When monoclinic niobium triselenide (P2_1/m, monoclinic) is calculated with DFT-r2SCAN, the cell length a is 10.329 Å, the b-axis length is 3.511 Å, the lattice parameter c is 15.839 Å and the unit-cell angle β is 109.10 deg.